Calculated properties

O replacing N neighboring S replacing N in wurtzite AlN (P63mc) (charge +1, spin 1/2, about C1 symmetry, nucleus: N with 4 Al at 1.86 to 1.89 Å, 3.29 Å from the atom with the most spin) was studied in DFT-HSE06 (remark: this charge is never the stable one), where its ¹⁴N principal hyperfine coupling constant (smallest in magnitude) equals 26.7 MHz, its nitrogen-14 hyperfine interaction tensor eigenvalue with the middle absolute value equals 26.9 MHz, its A(¹⁴N) principal value (largest in magnitude) equals 34.8 MHz and its core polarisation term of the ¹⁴N isotropic HFCC equals -2.05 MHz.
the product complex of the gas-phase silylation SnCl2 + SiHCl3 → Sn(SiCl3)Cl + HCl (singlet) was studied in PW6B95-D3(BJ)//ωB97X-D3(BJ) (remark: not checked against measurements), where its ΔH(298 K) relative to separated reactants equals 83.8 kJ mol⁻¹.
A K interstitial defect in cubic Dy2O3 was studied in DD-RSH-CAM, where its shortest K–O bond length, q = +1 equals 2.44 Å and its shortest K–O bond length, q = 0 equals 2.41 Å.
Within r²SCAN on HSE06 geometries, F replacing O neighboring a missing Mg atom in B1 MgO (charge 0, spin 1/2, about C4v symmetry, nucleus: O with 5 Mg at 2.14 to 2.23 Å, with the most spin) (remark: HSE06, which gave the structure, may spread the hole too far) is found to have a quadrupolar coupling constant χ of oxygen-17 of -11.1 MHz and an atomic spin population (Voronoi partitioning) of 0.608 electrons.